Computed values

HfZrO4 (hafnium zirconate) (Pc, monoclinic), vacancy-scandium pair (V_O–Sc_Hf), O site, 2 Hf + 1 Zr neighbours at a mean 2.11 Å, net moment 1 μB at charge -2 and 0 μB at charge -3, metastable form at charge -2 / DFT-r2SCAN (remark: the pair isn't bound at some charges) / total mass-weighted distortion ΔQ (-2/-3): 4.90 amu^½ Å / peak atomic displacement for the -2/-3 charge-state pair: 0.50 Å
AlN (aluminium nitride), aluminum interstitial (Al_i), spin-polarized, total moment 1 μB at charge state 0 and 0 μB at charge state -1, not the lowest-energy structure but a metastable one at charge state -1 / DFT-HSE06 / total mass-weighted distortion ΔQ (0/-1): 1.77 amu^½ Å / peak atomic displacement for the 0/-1 charge-state pair: 0.15 Å
InP (indium monophosphide), technetium atom occupying an indium lattice site (Tc_In), total spin moment of 1 μB in the +1 charge state and 0 μB in the 0 charge state / HISS / total mass-weighted distortion ΔQ (+1/0): 1.40 amu^½ Å / peak atomic displacement for the +1/0 charge-state pair: 0.04 Å
Si (elemental silicon), carbon-gold pair (C_i–Au_Si), total spin moment of 2 μB in the +1 charge state and 1 μB in the 0 charge state / HISS (remark: the same atoms are lower as another defect; the spin is unsure) / total mass-weighted distortion ΔQ (+1/0): 2.13 amu^½ Å / peak atomic displacement for the +1/0 charge-state pair: 0.15 Å
bixbyite indium sesquioxide, vacancy-zinc pair (V_In–Zn_In), at In sites with 6 O neighbors (average 2.18 Å) and 6 O neighbors (average 2.19 Å), spin moment 4 μB in the +2 charge state and 3 μB in the +1 charge state / DFT-r2SCAN (remark: the same atoms are lower as another defect; the spin is unsure; one charge would lose its carrier to a band) / total mass-weighted distortion ΔQ (+2/+1): 1.45 amu^½ Å / peak atomic displacement for the +2/+1 charge-state pair: 0.11 Å
cubic yttrium(III) oxide (Ia-3, cubic), bismuth atom occupying an yttrium lattice site (Bi_Y), Y site, CN = 6 (O), d_avg = 2.28 Å, M = 0 μB (q = +2), 1 μB (q = +1) / DFT-HSE06 (remark: one charge is never the lowest (negative U)) / total mass-weighted distortion ΔQ (+2/+1): 1.68 amu^½ Å / peak atomic displacement for the +2/+1 charge-state pair: 0.15 Å
interstitial H near the interface of HfSiO4 on Si(001), 0.1 Å into the Si from interface 1, the upper (001) face of Si against HfSiO4, bonded to 1 O at charge +1, bonded to 1 Si at charge -1 / DFT-HSE06 (remark: one site in one model; includes a wider rearrangement of the stack; not converged with the cell's size; its depth differs with its charge; this method missed its lab check; includes rebonding) / mass-weighted distortion ΔQ (+1/-1): 12.1 amu^½ Å
α-quartz GeO2 (P3121), Mg on Ge's site, net spin 1 μB at charge +1 and 0 μB at charge 0 / DFT-HSE06 (remark: it has rearranged away from the named sites; the same atoms are lower as another defect) / total mass-weighted distortion ΔQ (+1/0): 3.05 amu^½ Å / peak atomic displacement for the +1/0 charge-state pair: 0.29 Å
monoclinic gallia, phosphorus atom occupying an oxygen lattice site (P_O), O site, CN = 4 (Ga), d_avg = 2.01 Å, M = 0 μB (q = +5), 1 μB (q = +4) / DD-r²SCAN (remark: it has rearranged away from the named sites; the same atoms are lower as another defect; one charge is never the lowest (negative U); an unsure charge correction) / total mass-weighted distortion ΔQ (+5/+4): 4.23 amu^½ Å / peak atomic displacement for the +5/+4 charge-state pair: 0.45 Å
4H-carborundum, vacancy-magnesium pair (V_Si–Mg_Si), Si(k) and Si(k) sites, total magnetization 1 μ_B (q = +1) and 0 μ_B (q = 0) / HISS (remark: the spin is unsure; may be a broken-symmetry spin state; the same atoms are lower as another defect) / total mass-weighted distortion ΔQ (+1/0): 1.04 amu^½ Å / peak atomic displacement for the +1/0 charge-state pair: 0.14 Å
Ga vacancy near the interface between Al2O3 and Ga-terminated GaAs(001), GaAs side of interface 1 (upper cation-terminated (001) face, against Al2O3), 0.1 Å deep, coordinated by 2 As + 3 O / DFT-HSE06 (remark: one site in one model; includes a wider rearrangement of the stack; not converged with the cell's size; this method missed its lab check; includes rebonding) / mass-weighted distortion ΔQ (-1/-3): 27.5 amu^½ Å
interstitial hydrogen near the interface between HfO2 and Si(001), 0.8 Å into the amorphous HfO2 from interface 2, the lower (001) face of Si against HfO2, bonded to 1 O at charge +1, bonded to 2 Hf at charge -1 / DFT-HSE06 (remark: one site in one model; its depth differs with its charge; this method missed its lab check; includes rebonding) / mass-weighted distortion ΔQ (+1/-1): 24.8 amu^½ Å
GaN (gallium mononitride), phosphorus-calcium pair (P_N–Ca_Ga), spin-polarized, total moment 1 μB at charge state +2 and 0 μB at charge state +1, not the lowest-energy structure but a metastable one at charge state +1 / DFT-r2SCAN (remark: it has rearranged away from the named sites; one charge is never the lowest (negative U)) / total mass-weighted distortion ΔQ (+2/+1): 2.54 amu^½ Å / peak atomic displacement for the +2/+1 charge-state pair: 0.17 Å
hexagonal lanthanum(III) oxide (P-3m1, trigonal), strontium atom occupying a lanthanum lattice site (Sr_La), total spin moment of 2 μB in the +1 charge state and 1 μB in the 0 charge state / DFT-HSE06 (remark: the same atoms are lower as another defect) / total mass-weighted distortion ΔQ (+1/0): 3.88 amu^½ Å / peak atomic displacement for the +1/0 charge-state pair: 0.18 Å
GaAs (gallium monoarsenide), zirconium atom occupying a gallium lattice site (Zr_Ga), total spin moment of 0 μB in the +1 charge state and 1 μB in the 0 charge state / DFT-HSE06 / total mass-weighted distortion ΔQ (+1/0): 1.32 amu^½ Å / peak atomic displacement for the +1/0 charge-state pair: 0.04 Å
Al vacancy near the interface of Si3N4 deposited on the polar faces of Al0.25Ga0.75N, depth 1.4 Å in Al0.25Ga0.75N, interface 2 = N-polar (000-1) Al0.25Ga0.75N meeting Si3N4, 4 N nearest neighbours / DFT-HSE06 (remark: one site in one model; includes a wider rearrangement of the stack; this method missed its lab check; includes rebonding) / mass-weighted distortion ΔQ (+1/-1): 7.3 amu^½ Å
C_Si near the 4H-SiC(11-20)/SiO2 interface, 4-coordinated site (all O) in amorphous SiO2, 2.1 Å away from interface 2 / DFT-HSE06 (remark: one site in one model; not converged with the cell's size; this method missed its lab check; includes rebonding) / mass-weighted distortion ΔQ (+2/+1): 4.8 amu^½ Å
α-aluminium oxide (R-3c, rhombohedral), molybdenum interstitial (Mo_i), total spin moment of 2 μB in the +2 charge state and 1 μB in the +1 charge state / DFT-HSE06 / total mass-weighted distortion ΔQ (+2/+1): 0.97 amu^½ Å / peak atomic displacement for the +2/+1 charge-state pair: 0.07 Å
monoclinic hafnium dioxide, vacancy-silicon pair (V_O–Si_Hf), O site, CN = 3 (Hf), d_avg = 2.08 Å, M = 0 μB (q = 0), 1 μB (q = -1) / DFT-HSE06 / total mass-weighted distortion ΔQ (0/-1): 5.43 amu^½ Å / peak atomic displacement for the 0/-1 charge-state pair: 0.63 Å
an O vacancy near the interface of amorphous Al2O3 on monolayer WSe2, 2.5 Å into the amorphous Al2O3 from interface 2, at a site bonded to 3 Al / HSE06+D3(BJ) (remark: one site in one model; not converged with the cell's size; a lower structure may be missing; this method missed its lab check; includes rebonding) / mass-weighted distortion ΔQ (+2/0): 13.4 amu^½ Å
O_i point defect near the interface of a-HfO2 on a-In2O3, site 2.4 Å deep on the a-HfO2 side of interface 1, coordination 1 Hf + 2 O for q = +2, 2 Hf + 2 In for q = -2 / DFT-HSE06 (remark: one site in one model; the defect moves or rebonds away from this site; this method missed its lab check; includes rebonding) / mass-weighted distortion ΔQ (0/-2): 12.8 amu^½ Å
interstitial O near the interface of monoclinic HfO2(001) on amorphous SiO2, 5.5 Å into the amorphous SiO2 from interface 1, bonded to 1 O at charge +2, bonded to 2 Si at charge -2 / DFT-HSE06 (remark: one site in one model; includes a wider rearrangement of the stack; the defect moves or rebonds away from this site; not converged with the cell's size; its depth differs with its charge; this method missed its lab check; includes rebonding) / mass-weighted distortion ΔQ (+2/-2): 23.5 amu^½ Å
rutile titanium(IV) oxide (P42/mnm, tetragonal), copper atom occupying a titanium lattice site (Cu_Ti), total spin moment of 3 μB in the 0 charge state and 2 μB in the -1 charge state / DFT-HSE06 (remark: the same atoms are lower as another defect; depends on the cell's size) / total mass-weighted distortion ΔQ (0/-1): 3.34 amu^½ Å / peak atomic displacement for the 0/-1 charge-state pair: 0.24 Å
O_i point defect near the interface of a-SiO2 on a-InGaZnO4, 1.8 Å from interface 1 in a-SiO2, bonded to 2 Si for q = +2 and to 2 Si for q = -2 / DFT-HSE06 (remark: one site in one model; a metastable level; this method missed its lab check; includes rebonding) / mass-weighted distortion ΔQ (0/-1): 9.7 amu^½ Å
C (Fd-3m), In on C's site, net spin 2 μB at charge +1 and 1 μB at charge 0 / DFT-HSE06 / total mass-weighted distortion ΔQ (+1/0): 0.56 amu^½ Å / peak atomic displacement for the +1/0 charge-state pair: 0.04 Å
B_i point defect near the interface of a-Al2O3 on a-InGaZn4O7, 1.2 Å from interface 1 in a-InGaZn4O7, bonded to 3 O for q = +3 and to 3 O for q = +1 / DFT-HSE06 (remark: one site in one model; one charge is only metastable; the glass itself may hold the carrier; includes a wider rearrangement of the stack; not converged with the cell's size; its depth differs with its charge; this method missed its lab check; includes rebonding) / mass-weighted distortion ΔQ (+3/+1): 32.0 amu^½ Å
ZnSe (zinc monoselenide), gold atom occupying a zinc lattice site (Au_Zn), total spin moment of 2 μB in the +1 charge state and 1 μB in the 0 charge state / HISS / total mass-weighted distortion ΔQ (+1/0): 5.84 amu^½ Å / peak atomic displacement for the +1/0 charge-state pair: 0.31 Å
alpha-quartz SiO2 (P3221), interstitial B, net spin 1 μB at charge +2 and 0 μB at charge +1, in a metastable form at charge +2 / HISS (remark: one charge is never the lowest (negative U)) / total mass-weighted distortion ΔQ (+2/+1): 3.87 amu^½ Å / peak atomic displacement for the +2/+1 charge-state pair: 0.32 Å
β-trisilicon tetranitride, hydrogen-vacancy pair (H_i–V_N), on N bonded to 3 Si at 1.73 Å on average, magnetization 1 μB per cell at charge +1 and 0 μB per cell at charge 0, not the lowest-energy form at charge +1 / DFT-HSE06 (remark: one charge is never the lowest (negative U)) / total mass-weighted distortion ΔQ (+1/0): 2.81 amu^½ Å / peak atomic displacement for the +1/0 charge-state pair: 0.35 Å
O_i point defect near the interface of a-Al2O3 on a-InGa3Zn2O8, z = 0.2 Å into a-InGa3Zn2O8 (z = 0 at interface 1), nearest bonded atoms 1 O at q = +2, 2 Ga and 2 Zn at q = -2 / DFT-HSE06 (remark: one site in one model; a metastable level; the glass itself may hold the carrier; the defect moves or rebonds away from this site; its depth differs with its charge; this method missed its lab check; includes rebonding) / mass-weighted distortion ΔQ (0/-1): 21.7 amu^½ Å
tetragonal strontium titanium oxide, vanadium atom occupying a titanium lattice site, total spin moment of 0 μB in the +1 charge state and 1 μB in the 0 charge state / DD-r²SCAN (remark: depends on the cell's size; may include a distortion of the host itself) / total mass-weighted distortion ΔQ (+1/0): 2.45 amu^½ Å / peak atomic displacement for the +1/0 charge-state pair: 0.17 Å
O_i near the SiO2/Si3N4 interface, 3.0 Å from interface 1 in a-SiO2, bonded to 2 Si for q = 0 and to 2 Si for q = -2 / DFT-HSE06 (remark: one site in one model; the defect moves or rebonds away from this site; not converged with the cell's size; this method missed its lab check; includes rebonding) / mass-weighted distortion ΔQ (0/-2): 21.5 amu^½ Å